Computed values

Calculations on a film of MoTe2(0001) [P6_3/mmc] on Rb2O(111) [Fm-3m] with r2SCAN+rVV10 yield an ideal work of separation of 0.344 J m-2, a minimum atom–atom distance between film and substrate of 3.65 angstrom and an interface dipole potential of 2.54 eV.
With r2SCAN+rVV10 with HSE06 band edges, we obtain for Fm-3m BaO(100) on Pnma GdScO3(100), fit 2 (remark: 4f levels left out) a hole barrier from BaO into GdScO3 of 1.19 eV and an electron barrier from GdScO3 into BaO of -1.87 eV.
Calculations on the PbTe(110) [Fm-3m]/CsPbCl3(110) [Pm-3m] heterojunction with r2SCAN+rVV10 with HSE06 band edges yield a hole barrier from PbTe into CsPbCl3 of 0.673 eV and an electron barrier from CsPbCl3 into PbTe of -0.494 eV.
With r2SCAN+rVV10, we obtain for Cu2SiTe3 (Imm2) a magnetic moment per atom of 0.00 μ_B/atom.